wurtzite gallium nitride
functional: HISS
lowest zone-center optical phonon frequency (negative if imaginary): 152.2 cm^-1

gallium indium arsenide (GaIn₃As₄) in P2/m, monoclinic, at 6 GPa
functional: DFT-PBEsol
lowest zone-center optical phonon frequency (negative if imaginary): 18.89 cm^-1

ZnSnS3 in R-3
functional: SevenNet-0 (machine-learned potential)
remark: doubtful: it relaxed to a cell whose proportions differ from the given one's by over 8%
lowest zone-center optical phonon frequency (negative if imaginary): 57.26 cm^-1

Sn₄SSeTe₂ in R3m, rhombohedral, +3.6% biaxial strain in (11-20), no Poisson relaxation
functional: PET-OMat-S (machine-learned potential)
remark: doubtful: the cells may differ in a second way, such as a distortion that only some of them made, so their differences needn't come from the stated change
lowest zone-center optical phonon frequency (negative if imaginary): 26.01 cm^-1

Mn-Al compound MnAl₅ in P-62m, hexagonal
functional: PET-OMat-S (machine-learned potential)
lowest zone-center optical phonon frequency (negative if imaginary): 115.0 cm^-1

Pt-Nb-V compound Pt₄NbV₃ in I4/mmm, tetragonal
functional: DFT-r2SCAN
lowest zone-center optical phonon frequency (negative if imaginary): 70.21 cm^-1

HfZrSnSe6 in P312
functional: r²SCAN+D3(BJ)
lowest zone-center optical phonon frequency (negative if imaginary): 43.22 cm^-1

ZrGe (zirconium monogermanide) in Cmcm, orthorhombic, biaxial ε_∥ = -3%, (001) plane
functional: DFT-PBEsol
lowest zone-center optical phonon frequency (negative if imaginary): 112.5 cm^-1

magnesium lutetium tin oxide (MgLu₂SnO₆) in R-3, rhombohedral
functional: DFT-r2SCAN
lowest zone-center optical phonon frequency (negative if imaginary): 120.3 cm^-1
one-third of the trace of the high-frequency dielectric tensor: 3.759
mean long-wavelength refractive index: 1.939
birefringence (n_e − n_o): -0.011

zinc tin selenide (Zn₄SnSe₅) in I4/mmm, tetragonal, at the lattice parameters of Cd₄SnSe₅
functional: DFT-PBEsol
lowest zone-center optical phonon frequency (negative if imaginary): -102.8 cm^-1

S (sulfur) in C2/m, monoclinic
functional: DFT (LDA)
lowest zone-center optical phonon frequency (negative if imaginary): 34.53 cm^-1

aluminum indium oxide (AlInO₂) in I4mm, tetragonal, -2% axial strain in the [110] direction
functional: DFT-PBEsol
lowest zone-center optical phonon frequency (negative if imaginary): 196.8 cm^-1
one-third of the trace of the high-frequency dielectric tensor: 4.920
mean long-wavelength refractive index: 2.218

strontium calcium iridium silicide (SrCaIr₂Si₂) in P4mm, tetragonal
functional: PET-OMat-S (machine-learned potential)
lowest zone-center optical phonon frequency (negative if imaginary): 105.2 cm^-1

Mg₆SeTe₅ in R3, rhombohedral, +3% biaxial strain in (10-10), no Poisson relaxation
functional: DFT-PBEsol
lowest zone-center optical phonon frequency (negative if imaginary): 42.49 cm^-1

MoOBr2I2 in C2/m, +1.5% biaxial strain in the (001) plane, other dimensions held
functional: r²SCAN+rVV10
lowest zone-center optical phonon frequency (negative if imaginary): -184.6 cm^-1

francium sodium mercury sulfide (FrNaHgS₂) in I-4m2, tetragonal
functional: PET-MAD-S 1.6+D3(BJ) (machine-learned potential)
lowest zone-center optical phonon frequency (negative if imaginary): 38.15 cm^-1

In₃GaSbAs₃ in Amm2, orthorhombic, biaxial ε_∥ = +2.4%, (100) plane
functional: DFT-PBEsol
lowest zone-center optical phonon frequency (negative if imaginary): 42.40 cm^-1

magnesium zinc oxide (MgZn₄O₅) in I-4m2, tetragonal
functional: vdW-DF2
lowest zone-center optical phonon frequency (negative if imaginary): 90.89 cm^-1

calcium yttrium antimonide (CaYSb) in P4/nmm, tetragonal
functional: PET-OMat-S (machine-learned potential)
lowest zone-center optical phonon frequency (negative if imaginary): 75.01 cm^-1

La-Ir-Ga compound LaIrGa₃ in I4mm, tetragonal, at the lattice parameters of LaNiGa₃
functional: DFT-HSE06
lowest zone-center optical phonon frequency (negative if imaginary): 68.07 cm^-1

Tl-Cu-Bi compound TlCu₂Bi in Pmmn, orthorhombic
functional: DFT-PBEsol
lowest zone-center optical phonon frequency (negative if imaginary): 37.28 cm^-1

SnBi₂Se₂Te₂ in R3m, rhombohedral
functional: rVV10
lowest zone-center optical phonon frequency (negative if imaginary): 30.21 cm^-1

AuNO₂F₆ in P2/m, monoclinic, at 1.5 GPa
functional: r²SCAN+D3(BJ)
lowest zone-center optical phonon frequency (negative if imaginary): 55.06 cm^-1

Pb₃GeO₄ in I4mm, tetragonal
functional: MACE-MPA-0 (machine-learned potential)
lowest zone-center optical phonon frequency (negative if imaginary): 48.59 cm^-1